First-principles data

The (110) surface of Fr3FeF6 (space group Fm-3m) (10.1 Å film) was studied in DFT-PBEsol, where its largest spin moment on one atom equals 4.036 μB.

Si2CGe (space group C2) was studied in DFT-r2SCAN, where its volume equals 14.9 Å³ per atom.